DFT results

Crystal  Space group  Theory  Theoretical bandgap [eV]
Pt4Ag intermetallic  I4/m  r²SCAN  0.00